DFT results

We ran DFT (r2SCAN) on monoclinic K(HF)(H2PO4) (P21/c, #14) and found that its effective electron mass at 18° to the c direction is 0.51 m0, its effective electron mass in the b direction is 0.53 m0 and its electron effective mass at 18° from the normal to the bc plane is 0.56 m0.
When monoclinic Zn3Fe3(AsO4)4 (P21/c, #14) is calculated with r²SCAN+U, the electron effective mass at 8° from the normal to the ab plane is 0.38 m0, the effective electron mass in the b direction is 0.40 m0 and the electron mass 8° off the a-axis is 0.41 m0.